Calculations on YIrSn in Pnma, no. 62 (r2SCAN structure, axes b < a < c) with r2SCAN + Boltzmann transport with a constant mean free path (remark: this method missed its lab check; the bands' parts of the mean Hall coefficient nearly cancel, so unequal scattering could change even its sign; so anisotropic that a polycrystal's value can lie far from the mean) yield a 295 K Hall concentration (unsigned, from the mean Hall coefficient) of 7.42 ×10²² cm⁻³ and a 295 K Hall mobility per nm of MFP of 0.483 cm2/V·s. Calculations on LuNi4B in P6/mmm, no. 191 (r2SCAN structure) with HSE06 + Boltzmann transport with a constant mean free path (remark: the same calculation in r2SCAN missed its lab check; so anisotropic that a polycrystal's value can lie far from the mean) yield a 295 K Hall concentration (unsigned, from the mean Hall coefficient) of 4.69 ×10²² cm⁻³ and a 295 K Hall mobility per nm of MFP of 0.820 cm2/V·s. With r2SCAN+SOC + Boltzmann transport with a constant mean free path, we obtain for LaNi2Sn2 in P4/nmm (r2SCAN structure) (remark: the same calculation in r2SCAN missed its lab check) a 295 K Hall concentration (unsigned, from the mean Hall coefficient) of 7.87 ×10²² cm⁻³ and a 295 K Hall mobility per nm of MFP of 0.595 cm2/V·s. With PBEsol + Boltzmann transport with a constant mean free path, we obtain for CaAg in Cmcm, no. 63 (r2SCAN structure, axes a < c < b) (remark: the same calculation in r2SCAN missed its lab check) a 295 K Hall concentration (unsigned, from the mean Hall coefficient) of 10.7 ×10²² cm⁻³ and a 295 K Hall mobility per nm of MFP of 0.418 cm2/V·s.